Simulation summary

With PET-OMat-S (machine-learned potential), we obtain for TiRuAgAl (space group I-4m2) an E_form of -0.3 eV atom⁻¹. With PBEsol, we obtain for B27 TiSi a bulk modulus B0 of 156 GPa. With PBEsol, we obtain for Al₆WTi (space group Cmmm, #65) (remark: doubtful) an electron-phonon coupling parameter of 0.139 and an electron mean free path at room temperature of 15.12 nm. Calculations on face-centered cubic Al (at 2.5 GPa) with r2SCAN yield a near-Fermi-level density of states (DOS, window half-width ≈ 0.2 eV) of 0.339 states/eV per atom and a Fermi velocity averaged over the Fermi surface of 15.47 10⁵ m/s.